Calculated properties

PdRh4Mg5 [P4/mmm], (110) slab, 6.6 Å thick layer by r²SCAN (remark: doubtful) → density of states within about 0.2 eV of the Fermi energy 0.748 states/eV per atom
Nb2ZrC3 [Immm], (010) slab, 6.8 Å thick layer by HSE06 → density of states within about 0.2 eV of the Fermi energy 0.195 states/eV per atom
Mg3Rh2NiIn3 [P-62m], (10-10) surface, 13.1 Å film by HSE06 (remark: doubtful) → density of states within about 0.2 eV of the Fermi energy 0.367 states/eV per atom
Al4Cu2Co, film, in (100) orientation,, slab thickness of about 12 Å, surface indexed in the ordered cell by r²SCAN → density of states within about 0.2 eV of the Fermi energy 0.489 states/eV per atom
TaCoNi2, (100) film, about 7 Å thick by PBEsol → density of states within about 0.2 eV of the Fermi energy 1.140 states/eV per atom
RuVO3 [P-1], (010) slab, 8.5 Å thick layer by PBEsol → density of states within about 0.2 eV of the Fermi energy 0.418 states/eV per atom, spin polarisation near the Fermi level 38.43 %, highest spin magnetic moment among all atomic sites 0.316 Bohr magnetons
SnRh2Y [P6_3/mmc] by PBEsol → density of states within about 0.2 eV of the Fermi energy 0.737 states/eV per atom, polycrystalline shear modulus in the Voigt-Reuss-Hill approximation 44.00 GPa, Hill Young's modulus EH 118.8 GPa, C11 213.6 GPa, C12 117.7 GPa, C13 96.44 GPa
UOS [P4/nmm], (100) slab, 7.5 Å thick layer by PBEsol (remark: doubtful) → density of states within about 0.2 eV of the Fermi energy 1.825 states/eV per atom, spin polarisation near the Fermi level 96.17 %
Ta5W4Cu [P4/mmm], (110) surface, 4.5 Å film by SOGGA → density of states within about 0.2 eV of the Fermi energy 1.153 states/eV per atom
SnSc3 [Pm-3m] by rev-vdW-DF2 → density of states within about 0.2 eV of the Fermi energy 1.946 states/eV per atom, ⟨vF⟩ 1.943 10⁵ m/s
Ti2GeN [R-3m], (11-20) slab, 9.0 Å thick layer by HSE06 → density of states within about 0.2 eV of the Fermi energy 0.466 states/eV per atom
Pd2PtHf [I4/mmm], (100) slab, 7.9 Å thick layer by rev-vdW-DF2 → density of states within about 0.2 eV of the Fermi energy 0.325 states/eV per atom
PdSc2Si2, film, in (100) orientation,, around 13 Å in thickness, indices relative to the ordered structure's axes, outermost Sc exchanged for Lu by r²SCAN → density of states within about 0.2 eV of the Fermi energy 0.551 states/eV per atom
PdIr4Sc5 [P4/mmm], (110) slab, 4.5 Å thick layer by BEEF-vdW (remark: doubtful) → density of states within about 0.2 eV of the Fermi energy 0.618 states/eV per atom
Mo3Ti5 [P4/mmm] by PBEsol → density of states within about 0.2 eV of the Fermi energy 1.591 states/eV per atom
μ-Fe7Ta6, (10-11) slab, 4.1 Å thick layer by PBEsol → density of states within about 0.2 eV of the Fermi energy 1.221 states/eV per atom, spin polarisation near the Fermi level 0.97 %, highest spin magnetic moment among all atomic sites 2.263 Bohr magnetons
SrNiAl2 [R-3m], (11-20) surface, 8.3 Å film by PBEsol → density of states within about 0.2 eV of the Fermi energy 0.766 states/eV per atom
ZnCoRhTa [I-4m2], (100) slab, 4.0 Å thick layer by r²SCAN → density of states within about 0.2 eV of the Fermi energy 0.735 states/eV per atom
MgSn2Sb2 [Cmc21], (100) surface, 7.1 Å film by LDA → density of states within about 0.2 eV of the Fermi energy 0.266 states/eV per atom
TiBi2 [Fddd], (100) surface, 7.2 Å film by HSE06 → density of states within about 0.2 eV of the Fermi energy 0.460 states/eV per atom
IrSc2Mg [Fm-3m] by PBEsol+SOC → density of states within about 0.2 eV of the Fermi energy 0.760 states/eV per atom, ⟨vF⟩ 2.722 10⁵ m/s
Mo2WGe6 [Fmmm], (100) slab, 7.0 Å thick layer by PBEsol → density of states within about 0.2 eV of the Fermi energy 0.737 states/eV per atom
Zr2TiTe6 [C2/m], sheet, 2 layers by rMS-RPBEl → density of states within about 0.2 eV of the Fermi energy 0.302 states/eV per atom
Au3Rh2Y3 [P-62m] by r²SCAN → density of states within about 0.2 eV of the Fermi energy 0.440 states/eV per atom
AgCu5 [Cmmm], (100) surface, 10.9 Å film by r2SCAN+SOC → density of states within about 0.2 eV of the Fermi energy 0.288 states/eV per atom
Sn3In8 [C2/m], (100) slab, 5.1 Å thick layer by HSE12 → density of states within about 0.2 eV of the Fermi energy 0.431 states/eV per atom
SrLaTeSe [R3m], (11-20) surface, 11.0 Å film by PBEsol → density of states within about 0.2 eV of the Fermi energy 0.492 states/eV per atom
CoLa2Ba [P-3m1], (10-10) slab, 10.5 Å thick layer by HSE06 → density of states within about 0.2 eV of the Fermi energy 0.853 states/eV per atom
La4YGa5 [P4/mmm], (101) surface, 7.2 Å film by HSE06 → density of states within about 0.2 eV of the Fermi energy 0.577 states/eV per atom
Zn2CoSc3 [P4/mmm], (110) slab, 6.8 Å thick layer by r²SCAN → density of states within about 0.2 eV of the Fermi energy 0.803 states/eV per atom, spin polarisation near the Fermi level 13.70 %, highest spin magnetic moment among all atomic sites 1.444 Bohr magnetons
Ag2CrO2 [P-3m1], (10-10) surface, 10.1 Å film by r²SCAN → density of states within about 0.2 eV of the Fermi energy 0.250 states/eV per atom, spin polarisation near the Fermi level 68.32 %, highest spin magnetic moment among all atomic sites 2.523 Bohr magnetons
Pd4RuSc5 [P4/mmm], (110) slab, 9.1 Å thick layer by HSE03 (remark: doubtful) → density of states within about 0.2 eV of the Fermi energy 0.499 states/eV per atom